{"compound": "Ba3In2(HPO3)6", "space_group": "R-3, rhombohedral", "method": "DFT (r2SCAN)", "m_n* parallel to the (001) plane [m₀]": 1.3, "effective mass of electrons along the crystallographic c axis [m₀]": 0.74}
{"compound": "NaMg3(HPO4)2(PO4)", "space_group": "C2/c, monoclinic", "method": "DFT (r2SCAN)", "band gap pressure coefficient [meV/GPa]": 82.4, "calculated volume deformation potential of the band gap a_V [eV]": -8.67, "calculated hydrostatic deformation potential of the lowest direct gap (dE/d ln V) [eV]": -8.72, "bulk modulus (K) [GPa]": 105}
{"compound": "C18H14N2O2", "space_group": "P-1, triclinic", "method": "r2SCAN+rVV10", "N 2p orbital occupancy per atom": 3.5, "occupied N 2p band centre relative to the VBM [eV]": -6.11}
{"compound": "LaRhS", "space_group": "P-6m2, hexagonal", "method": "DFT (r2SCAN)", "ρλ product along the least favorable axis [×10⁻¹⁶ Ω m²]": 210}
{"compound": "Ba3SrTe2O9", "space_group": "P-3m1, trigonal", "method": "DFT (r2SCAN)", "mean atomic volume [Å^3/atom]": 16.1}
{"compound": "monoclinic potassium hexachlorotellurate", "method": "r2SCAN+rVV10", "shear modulus G [GPa]": 5.6, "Young modulus [GPa]": 14.9, "negative ratio of transverse to axial strain": 0.33, "density ρ [g/cm³]": 2.72, "bulk modulus (K) [GPa]": 14.0, "A_U": 1.4, "lab value": "K2TeCl6 (phase not stated): density = 2.645 g/cm³"}
{"compound": "Fr2TiS3", "space_group": "Cmcm, orthorhombic", "method": "r2SCAN+rVV10", "CBM effective mass [m₀]": 1.20}
{"compound": "Sr4SeS3", "space_group": "P4/mmm, tetragonal", "method": "r2SCAN+rVV10", "formation energy per atom [eV per atom]": -2.46}
{"compound": "Zr2ZnGe2", "space_group": "C2/m, monoclinic", "method": "DFT (r2SCAN)", "mean atomic volume [Å^3/atom]": 17.8}
{"compound": "K4CuSi2O7", "space_group": "P-1, triclinic", "method": "r2SCAN shifted to the HSE06 gap", "direct optical absorption onset E_onset at 1 μm⁻¹ [eV]": 3.85, "calculated E_onset − E_g [eV]": 0.01, "direct optical absorption onset E_onset at 10 μm⁻¹ [eV]": 5.17, "direct optical absorption coefficient α at λ = 589 nm [per μm]": 0.00, "ideal solar cell efficiency for a 0.5 μm thick absorber with direct absorption only [%]": 0.1}
{"compound": "HfZr2InN", "space_group": "P4/mmm", "method": "DFT (r2SCAN)", "interband imaginary permittivity ε″ at 3 eV": 18, "interband imaginary permittivity ε″ at 5 eV": 8.4}
{"compound": "Ti2Nb3Mo4", "space_group": "P-3m1", "method": "DFT (r2SCAN)", "Fermi-level density of states [per eV per atom]": 1.05}
{"compound": "Ca3B2N4", "space_group": "Cmce, orthorhombic", "method": "r2SCAN shifted to the HSE06 gap", "long-wavelength refractive index": 1.97, "high-frequency dielectric constant": 3.89, "refractive index at 589 nm": 2.03, "long-wavelength birefringence": 0.036, "birefringence (λ = 589 nm)": 0.040, "ν_d": 24}
{"compound": "Tl2BaTiS4", "space_group": "Pmn21, orthorhombic", "method": "r2SCAN+rVV10", "EFG tensor eigenvalue V_zz for Tl [×10²¹ V/m²]": -16.4, "asymmetry parameter of the electric field gradient at Tl": 0.52, "EFG tensor eigenvalue V_zz for Ba [×10²¹ V/m²]": 8.14, "asymmetry parameter of the electric field gradient at Ba": 0.63, "abs(C_Q) for Ba [MHz]": 46.5, "highest zero-field quadrupole resonance frequency of the Ba nuclei [MHz]": 24.7}
{"compound": "Ba2La2MgTi3O12", "space_group": "R-3m, rhombohedral", "method": "DFT (r2SCAN)", "formation energy per atom [eV per atom]": -3.46}
{"compound": "LaMgSn", "space_group": "I4/mmm", "method": "DFT (r2SCAN)", "shear modulus G [GPa]": 35.0, "Young modulus [GPa]": 86.1, "negative ratio of transverse to axial strain": 0.23, "density ρ [g/cm³]": 5.38, "bulk modulus (K) [GPa]": 52.9, "A_U": 0.56}